Calculated properties

Compound & Space group & Method & Result & measured \\
\hline
nickel manganese sulfide (NiMnS$_{2}$) & P-3m1 & hybrid DFT (HSE06) & cell volume per atom 16 Å3/atom & - \\
beta-mercury diiodide & - & hybrid DFT (HSE06) & theoretical direct gap E$_{g}$^dir 3.15 eV & HgI2 (red tetragonal, P42/nmc): band gap = 2.1 eV (300 K) \\